DFT results

Formula & Symmetry & Functional & Remark & Paramagnetic DMFT Seebeck coefficient at 600 K [μV K⁻¹] \\
\hline
full-Heusler Co$_{2}$MnSi & - & r²SCAN+DMFT at 600 K with a fixed double counting, paramagnetic, with an assumed rate for phonons & - & -25 \\
MoSi2-type FeAl2 & I4/mmm & r²SCAN+DMFT at 600 K with a fixed double counting, paramagnetic, with an assumed rate for phonons & with mostly assumed scattering & 96 \\
Fe5B2 & Cmmm & r²SCAN+DMFT at 600 K with a fixed double counting, paramagnetic, with an assumed rate for phonons & - & -5 \\
full-Heusler MnNi$_{2}$Sn & - & r²SCAN+DMFT at 600 K with a fixed double counting, paramagnetic, with an assumed rate for phonons & sensitive to the assumed scattering & 21 \\